Simulation summary

* ordered Mg0.5Zn0.5Se (P3m1): GGA-PBEsol long-wavelength index of refraction (isotropic average) 2.445